## a bilayer of HfSSe (S-Hf-Se from the bottom) in AbC BaC stacking, sites lettered from the bottom, anions in capitals
rev-vdW-DF2 results
remark: not checked against measurements
valence band maximum relative to the vacuum above: -5.909 eV
conduction band minimum relative to the vacuum above: -5.270 eV

## 1L H-MoTe2 on polar 1L CuBiP2S6, √3×√3 on 1×1 cells, rotated by 30°, the polar layer strained to fit, the polar layer's dipole away from H-MoTe2, which lies on its side without the Cu
r2SCAN+rVV10 results
remark: not checked against measurements
valence band maximum relative to the vacuum above (at Γ in the supercell's folded zone): -5.072 eV
share of the valence band maximum on layer 1 from the bottom: 0.00 %
share of the valence band maximum on layer 2 from the bottom: 100 %
conduction band minimum relative to the vacuum above (at K in the supercell's folded zone): -3.967 eV
share of the conduction band minimum on layer 1 from the bottom: 89 %
share of the conduction band minimum on layer 2 from the bottom: 11 %

## parallel bilayer of H-WTe2 on HfS2 in AbC BcB stacking, stacking sequence read from the bottom up, capital letters denote anions, lattice-matched by strain
DFT-LDA results
remark: not checked against measurements; rough, as the gap is nearly or fully closed
valence band maximum relative to the vacuum above: -5.028 eV
conduction band minimum relative to the vacuum above: -5.050 eV

## bilayer of GaSe-type In2SSe (S-In-In-Se from the bottom) in AbbA CaaC stacking, anion positions in capital letters, lowest atomic plane first
r2SCAN+rVV10 results
remark: not checked against measurements
valence band maximum relative to the vacuum above (at 0.19 of the way from Γ to K): -6.005 eV
share of the valence band maximum on layer 1 from the bottom: 58 %
share of the valence band maximum on layer 2 from the bottom: 42 %
conduction band minimum relative to the vacuum above (at Γ): -4.353 eV
share of the conduction band minimum on layer 1 from the bottom: 38 %
share of the conduction band minimum on layer 2 from the bottom: 62 %

## AbbA-BccB-CbbC-AccA-stacked 4-layer GaS, anion positions in capital letters, lowest atomic plane first
r2SCAN+rVV10 results
remark: not checked against measurements
valence band maximum relative to the vacuum above (at 0.07 of the way from Γ to K): -5.965 eV
share of the valence band maximum on layer 1 from the bottom: 13 %
share of the valence band maximum on layer 2 from the bottom: 37 %
share of the valence band maximum on layer 3 from the bottom: 37 %
share of the valence band maximum on layer 4 from the bottom: 13 %
conduction band minimum relative to the vacuum above (at M): -3.894 eV

## parallel heterobilayer of MgCl2 on SnS2 with AbC BcA stacking, stacking sequence read from the bottom up, capital letters denote anions, lattice-matched by strain
DFT-LDA results
remark: not checked against measurements
valence band maximum relative to the vacuum above: -6.729 eV
conduction band minimum relative to the vacuum above: -5.291 eV

## a bilayer of α-In2Se3-type Ga2Te3 (fourfold side down) on α-In2Se3-type Ga2Te3 (fourfold side up) in AcBbA CbBaC stacking, sites lettered from the bottom, anions in capitals
rev-vdW-DF2 results
remark: not checked against measurements; rough, as the gap is nearly or fully closed; a layer's own planes slip at some shifts, so it may keep its form only by symmetry
valence band maximum relative to the vacuum above: -5.258 eV
conduction band minimum relative to the vacuum above: -5.207 eV

## parallel bilayer of GaSe-type GaTe in AbbA BccB stacking, anion positions in capital letters, lowest atomic plane first
rev-vdW-DF2 with spin-orbit coupling results
remark: not checked against measurements
valence band maximum relative to the vacuum above (at 0.12 of the way from Γ to K): -5.010 eV
share of the valence band maximum on layer 1 from the bottom: 46 %
share of the valence band maximum on layer 2 from the bottom: 54 %
conduction band minimum relative to the vacuum above (at 0.08 of the way from M to K): -4.237 eV
share of the conduction band minimum on layer 1 from the bottom: 70 %
share of the conduction band minimum on layer 2 from the bottom: 30 %

## bilayer of boron phosphide on WSSe (S-W-Se from the bottom) in AbA Bc stacking, stacking sequence read from the bottom up, capital letters denote anions, lattice-matched by strain
optB86b-vdW results
remark: not checked against measurements
valence band maximum relative to the vacuum above: -5.214 eV
conduction band minimum relative to the vacuum above: -4.403 eV

## a bilayer of SnSSe (Se-Sn-S from the bottom) on ZrS2 in AbC AcB stacking, sites lettered from the bottom, anions in capitals, strained to a common lattice
r2SCAN+rVV10 results
remark: not checked against measurements
valence band maximum relative to the vacuum above (at Γ): -6.584 eV
share of the valence band maximum on layer 1 from the bottom: 1 %
share of the valence band maximum on layer 2 from the bottom: 99 %
conduction band minimum relative to the vacuum above (at M): -5.485 eV
share of the conduction band minimum on layer 1 from the bottom: 99 %
share of the conduction band minimum on layer 2 from the bottom: 1 %

## bilayer of SnSSe (S-Sn-Se from the bottom) on SnSSe (Se-Sn-S from the bottom) in AcB CaB stacking, anion positions in capital letters, lowest atomic plane first
rev-vdW-DF2 results
remark: not checked against measurements
valence band maximum relative to the vacuum above: -6.176 eV
conduction band minimum relative to the vacuum above: -5.435 eV

## bilayer of GaSe-type GaInS2 (S-Ga-In-S from the bottom) on SnSe2 in AbC AccA stacking, stacking sequence read from the bottom up, capital letters denote anions, lattice-matched by strain
DFT-LDA results
remark: not checked against measurements
valence band maximum relative to the vacuum above: -6.241 eV
conduction band minimum relative to the vacuum above: -5.630 eV

## bilayer of GaSe-type Ga2SSe (Se-Ga-Ga-S from the bottom) on ZrS2 in AbC AbbA stacking, stacking sequence read from the bottom up, capital letters denote anions, lattice-matched by strain
r2SCAN+rVV10 results
remark: not checked against measurements
valence band maximum relative to the vacuum above (at 0.21 of the way from Γ to K): -6.262 eV
share of the valence band maximum on layer 1 from the bottom: 10 %
share of the valence band maximum on layer 2 from the bottom: 90 %
conduction band minimum relative to the vacuum above (at M): -5.446 eV
share of the conduction band minimum on layer 1 from the bottom: 99 %
share of the conduction band minimum on layer 2 from the bottom: 1 %

## single layer of SnS-type SnGeSeTe with Ge and Te in the upper sublayer and Sn and Se in the lower sublayer, optimized from a polar starting geometry
PBEsol with spin-orbit coupling results
remark: not checked against measurements
valence band maximum relative to the vacuum above (at 0.80 of the way from Γ to X): -4.270 eV
conduction band minimum relative to the vacuum above (at 0.11 of the way from Y to S): -3.784 eV

## monolayer GaSe-type InS on a polar monolayer of α-In2Se3-type Ga2Se3, 1×1 on 1×1 cells, the polar layer strained to fit, the polar layer's dipole towards GaSe-type InS, which lies on its fourfold side
optB86b-vdW results
remark: not checked against measurements
valence band maximum relative to the vacuum above: -5.263 eV
conduction band minimum relative to the vacuum above: -4.822 eV

## a parallel bilayer of CdI2-type ZnI2 in AbC BcA stacking, sites lettered from the bottom, anions in capitals
rev-vdW-DF2 results
remark: not checked against measurements
valence band maximum relative to the vacuum above: -6.176 eV
conduction band minimum relative to the vacuum above: -4.484 eV